We ran AM05 on orthorhombic Ir₅Co (Amm2) (spins up-up-down-down) (remark: doubtful) and found that its ΔE with respect to the parallel-spin start is 5.387 meV per Co atom.